Simulation summary

| compound | symmetry | case | theory | remark | result |
|---|---|---|---|---|---|
| Bi2 O9 Sr4 | #14 | Cr<sub>Bi</sub>, site multiplicity 4, Wyckoff letter e, coordinates 0.33 0.51 0.84 | r²SCAN with HSE06 band edges | further charges may be stable | number of singly occupied orbitals in the +1 charge state 0.00; number of singly occupied orbitals in the 0 charge state 1 |
| Cl1 Cu1 H3 O3 Zn1 | #11 | - | r²SCAN+rVV10 | - | layer exfoliation energy 36.7 meV/Å^2; exfoliation energy E<sub>exf</sub> 71 meV per atom; depth of the monolayer valence band maximum below the vacuum level 5.48 eV; electron affinity of the monolayer 3.95 eV |